Calculated properties

Q: What does ωB97M-V/SMD//B3LYP-D4 give for TS2 for the aqueous H$_{2}$O$_{2}$ oxidation of the Si-Si bond in the SiH$_{2}$(SiH$_{3}$)-SiH$_{3}$ silicon cluster (2 further explicit waters, etchant at 1 mol/L, multistep oxidation; at this point: Si-O forms, Si-Si breaks and O-O breaks)?
A: The bond order (Wiberg) of the Si–Si linkage to the departing fragment is 0.85, the IAO partial charge of the central Si is 0.16 e, the IAO charge on the leaving Si is 0.59 e and the Wiberg bond index of the forming Si–O bond is 0.10.

Task: estimate the ωB97M-V/SMD//B3LYP-D4 result for the transition state in the aqueous oxidation of the Si-Si bond of Si(SiH3)(OH)2-SiH3 (a cluster model of silicon) by Cl2 (3 further explicit waters, etchant at 1 mol/L, one-step oxidation; at this point: 2 Si-Cl bonds form, Si-Si breaks and Cl-Cl breaks).
Answer: bond order (Wiberg) of the Si–Si linkage to the departing fragment 0.70, IAO partial charge of the central Si 1.13 e, IAO charge on the leaving Si 0.28 e and Wiberg bond index of the forming Si–Cl bond 0.11

Q: What does ωB97M-V/SMD//B3LYP-D4 give for the initial transition state for cleaving the Si-Si bond of SiH$_{2}$(SiH$_{3}$)-SiH$_{3}$ (cluster model of Si) with aqueous F⁻ (4 further explicit waters, etchant at 1 mol/L, associative path; at this point: Si-F forms)?
A: The bond order (Wiberg) of the Si–Si linkage to the departing fragment is 0.91, the IAO partial charge of the central Si is 0.37 e, the IAO charge on the leaving Si is 0.27 e and the Wiberg bond index of the forming Si–F bond is 0.15.

Q: What does ωB97M-V/SMD//B3LYP-D4 give for TS1 of aqueous Si-Si oxidation by H$_{2}$O$_{2}$ in the Si cluster model Si(SiH$_{3}$)(OH)$_{2}$-SiH$_{3}$ (1 further explicit water, etchant at 1 mol/L, multistep oxidation; at this point: Si-O forms and 2 H transfers)?
A: The bond order (Wiberg) of the Si–Si linkage to the departing fragment is 0.88, the IAO partial charge of the central Si is 1.09 e, the IAO charge on the leaving Si is 0.29 e and the Wiberg bond index of the forming Si–O bond is 0.44.

Q: What does ωB97M-V/SMD//B3LYP-D4 give for the first transition state in the aqueous cleavage of the Si-Si bond of Si(OH)2-Si on an edge of a ten-atom cage cut from silicon and capped with H, as on a (100) face (a cluster model of silicon) by NH2O⁻ (3 further explicit waters, etchant at 1 mol/L, associative path; at this point: Si-O forms)?
A: The bond order (Wiberg) of the Si–Si linkage to the departing fragment is 0.87, the IAO partial charge of the central Si is 1.17 e, the IAO charge on the leaving Si is -0.05 e and the Wiberg bond index of the forming Si–O bond is 0.15.

Q: What does ωB97M-V/SMD//B3LYP-D4 give for the first transition state in the aqueous cleavage of the Si-Si bond of SiH-Si under the dimer of a nine-atom cage cut from Si(100) and capped with H (a cluster model of silicon) by HF2⁻ (3 further explicit waters, etchant at 1 mol/L, associative path; at this point: Si-F forms and 2 H transfers)?
A: The bond order (Wiberg) of the Si–Si linkage to the departing fragment is 0.76, the IAO partial charge of the central Si is 0.45 e, the IAO charge on the leaving Si is 0.03 e and the Wiberg bond index of the forming Si–F bond is 0.32.

Task: estimate the ωB97M-V/SMD//B3LYP-D4 result for the second transition state in the aqueous oxidation of the Si-Si bond of SiF3-SiH2F (a cluster model of silicon) by HO2⁻ (3 further explicit waters, etchant at 1 mol/L, multistep oxidation; at this point: Si-O forms, Si-O breaks and H transfer).
Answer: bond order (Wiberg) of the Si–Si linkage to the departing fragment 0.86, IAO partial charge of the central Si 1.61 e and IAO charge on the leaving Si 0.78 e

Task: estimate the ωB97M-V/SMD//B3LYP-D4 result for TS1 for HF-induced cleavage of the Si-Si bond of the Si cluster model Si(OH)$_{3}$-SiH$_{2}$F in water (3 further explicit waters, etchant at 1 mol/L, associative path; at this point: Si-F forms and 2 H transfers).
Answer: bond order (Wiberg) of the Si–Si linkage to the departing fragment 0.85, IAO partial charge of the central Si 1.54 e, IAO charge on the leaving Si 0.77 e and Wiberg bond index of the forming Si–F bond 0.31